Calculated properties

| compound | system | theory | remark | mean tilt of the tails from the surface normal [degrees] |
|---|---|---|---|---|
| bare m-ZrO2(001) surface | ordered monolayer of the phosphonic acid C18H39O3P (R-PO(OH)2 → RPO3H* + H*, R = octadecyl, H* on a surface anion), packing density 2.48 molecules/nm², 2 per supercell | rev-vdW-DF2 | this kind of calculation missed its lab check; such tilts were far too large; protons moved, so the layer isn't quite the equation's product; includes a rearrangement of the surface | 65 |